First-principles data

r²SCAN molecular dynamics predicts that the recoil ejection of Si(CH3) from the surface of Si(111), with one CH3 on each top Si atom (Si(CH₃) with 3 Si-Si bonds to the surface given 8.971 eV of translational energy straight out along the normal, its Si starting 2.30 Å under the highest atom, single run in a 1.15 nm² cell at 0 K) has a net potential-energy increase ΔEp after 120.76 fs of 7.27 eV and a net potential-energy increase ΔEp after 152.26 fs of 7.30 eV. r²SCAN molecular dynamics predicts that one impact of a neutral 25 eV He atom on adsorbate-free W(100) (incidence: normal, impact parameters: 1.46 Å and 1.59 Å (two first-layer W atoms), slab temperature: 0 K, depth origin: topmost host atom, positive downward) (remark: one trajectory, not a mean) has a net potential-energy increase ΔEp after 97.1 fs of 7.34 eV, a net potential-energy increase ΔEp after 142.6 fs of 5.12 eV and a net potential-energy increase ΔEp after 226.6 fs of 5.45 eV. r²SCAN molecular dynamics predicts that the recoil ejection of H from the surface of amorphous SiO2 with 2.1 OSiMe3 and 2.1 OH per nm² (outermost H atom with 1 H-C bond to the surface, 4.964 eV recoil along the outward surface normal, 1.45 nm² cell, 0 K, single trajectory) (remark: a learned potential made the glass) has a net potential-energy increase ΔEp after 1.86 fs of 1.68 eV, a net potential-energy increase ΔEp after 4.44 fs of 3.61 eV, a net potential-energy increase ΔEp after 8.74 fs of 4.34 eV, a net potential-energy increase ΔEp after 20 fs of 4.51 eV and a net potential-energy increase ΔEp after 42.08 fs of 4.67 eV. r²SCAN molecular dynamics predicts that one impact of a neutral 6.8 eV Xe atom on adsorbate-free Pt(111) (target at 0 K, bombarded at 45° to the normal, line of incidence 1.63 and 1.95 Å from two Pt atoms in the top surface plane, depth zero at the highest host atom, negative on the vacuum side) (remark: one trajectory, not a mean) has a net potential-energy increase ΔEp after 132.3 fs of 2.69 eV, a net potential-energy increase ΔEp after 189.7 fs of 1.97 eV, a net potential-energy increase ΔEp after 244.4 fs of 1.88 eV, a net potential-energy increase ΔEp after 298.7 fs of 1.66 eV, a net potential-energy increase ΔEp after 353.4 fs of 1.01 eV and a net potential-energy increase ΔEp after 394.4 fs of 0.72 eV. r²SCAN molecular dynamics predicts that one impact of a neutral 25 eV Cl atom on bare (1̄11)-oriented monoclinic HfO₂ surface (incident along the normal, aimed at a point 0.1 Å from the highest Hf atom, on a line that passes 1.69 Å from O at the top and 0.10 Å from Hf 0.9 Å below the top, slab at 0 K, depths below the host's highest atom, negative above it) (remark: one trajectory, not a mean) has a net potential-energy increase ΔEp after 0.8 fs of -0.10 eV, a net potential-energy increase ΔEp after 6.2 fs of -0.23 eV, a net potential-energy increase ΔEp after 11.5 fs of -0.58 eV, a net potential-energy increase ΔEp after 16.8 fs of -0.88 eV, a net potential-energy increase ΔEp after 22.3 fs of 3.62 eV and a net potential-energy increase ΔEp after 28.5 fs of 20.63 eV. r²SCAN molecular dynamics predicts that the recoil ejection of Si from the surface of NH₂/NH-terminated amorphous Si₃N₄ after structural rearrangement (PKA: Si with 4 Si–N bonds to the surface, depth from topmost atom: 3.29 Å, E_PKA = 19.35 eV, direction: outward normal, cell: 1.16 nm², temperature: 0 K, one trajectory) (remark: a learned potential made the glass) has a net potential-energy increase ΔEp after 46.57 fs of 13.56 eV, a net potential-energy increase ΔEp after 58.57 fs of 14.80 eV, a net potential-energy increase ΔEp after 73.53 fs of 15.27 eV and a net potential-energy increase ΔEp after 89.9 fs of 15.41 eV.